Computed values

wurtzite CdS (P63mc)
functional: PBEsol+D3(BJ)
energy relative to zinc blende: -0.91 meV/atom

BP (Fmm2)
functional: DFT-LDA
remark: doubtful: it includes the strain energy of another functional's geometry
energy relative to zinc blende: 487.9 meV/atom

B1 ZnSe
functional: r2SCAN+rVV10
remark: doubtful: it includes the strain energy of another functional's geometry
energy relative to zinc blende: 289.4 meV/atom

ZnO (P42/mnm)
functional: rigid-ion Morse (force field)
remark: doubtful: it includes the strain energy of another functional's geometry
energy relative to zinc blende: 11.67 meV/atom

WZ AlAs
functional: DFT-LDA
remark: doubtful: it includes the strain energy of another functional's geometry
energy relative to zinc blende: 4.55 meV/atom

rock-salt SiC (Fm-3m)
functional: revPBE
remark: doubtful: it includes the strain energy of another functional's geometry
energy relative to zinc blende: 747.9 meV/atom

hexagonal GaP
functional: PET-MAD-S 1.6 (machine-learned potential)
energy relative to zinc blende: 7.95 meV/atom

rock salt InN (Fm3̄m, No. 225), geometry optimized from Pmmn
functional: PET-OMAD-S (machine-learned potential)
energy relative to zinc blende: 154.9 meV/atom

hexagonal ZnTe (P6₃mc, No. 186)
functional: DFT (PBEsol)
remark: doubtful: it includes the strain energy of another functional's geometry
energy relative to zinc blende: 5.44 meV/atom